Simulation summary

formula; case; theory; remark; result
an O vacancy near the interface of amorphous HfO2 on amorphous InGa3Zn2O8; 0.2 Å into the amorphous HfO2 from interface 1, total charge +1, reaction: H in the O vacancy → the vacancy + H on a nearby anion; DFT-r2SCAN; "one path at one site in one model; only H's modes are counted; not checked against measurements"; "zero-point vibrational energy (ZPVE) correction to the forward barrier height, with H -0.067 eV; ZPE correction to Ea,fwd with D in place of H -0.047 eV; zero-point contribution to the barrier of the back reaction with hydrogen -0.189 eV; zero-point vibrational energy correction to the reverse activation barrier, deuterium isotope -0.134 eV; reaction ZPE change, products minus reactants, with ¹H 0.122 eV; ZPE correction to the reaction energy (D) 0.086 eV"
GaEt3 adsorbed on hydroxylated wurtzite ZnO(10-10), with 3.0 terminal OH, 3.0 bridging OH and 3.0 H2O per nm²; molecular adsorption, coverage 0.75 nm⁻²; r2SCAN+rVV10; -; "length of the shortest adsorbate-to-surface Ga-O bond 2.06 Å; largest change in Ga–C bond distance upon adsorption 0.041 Å"